Task: estimate the DD-PBE0 on HSE06 geometries result for a defect pair of a vacant oxygen site and niobium replacing hafnium (Va(O)–Nb(Hf)) in monoclinic HfO₂ (charge 0, spin 1/2, on the O site with 4 Hf at a mean 2.20 Å, about C1 symmetry, nucleus: Hf with 6 O at 2.02 to 2.26 Å, 3.33 Å from the atom with the most spin) (remark: hardly checked against measurements for such a metal; the isotropic part lacks core polarization).
Answer: isotropic component of the ¹⁷⁷Hf hyperfine tensor -12.4 MHz and ¹⁷⁷Hf anisotropic hyperfine parameter b (A∥ = a + 2b) -1.18 MHz